r²SCAN+SOC gives a neutral Cu-on-Sc antisite in YScCu [P4/nmm] (24-atom cell) a density of electronic states g(E) within roughly 0.4 eV on either side of the Fermi level of 1.044 states/eV per atom.